Calculated properties

LaCl3(10-10), reaction La* + 3 Cl* + 2 CH4(g) → La vacancy + LaCl(CH3)2(g) + 2 HCl(g) at a top La atom (originally bonded to 8 Cl), 1.96 nm² cell by rev-vdW-DF2//r²SCAN+rVV10 (remark: r2SCAN+rVV10 missed its lab check on which materials etch) → overall reaction energy per atom removed 9.88 eV
bulk crystalline InF3 (space group R-3c), etch reaction InF3(s) + H(Me2amd)(g) → InF2(Me2amd)(g) + HF(g) (Me2amd = N,N'-dimethylacetamidinate) by ωB97M-V//r²SCAN+rVV10 (remark: only r2SCAN+rVV10 has a lab check's verdict) → overall reaction energy per atom removed 2.74 eV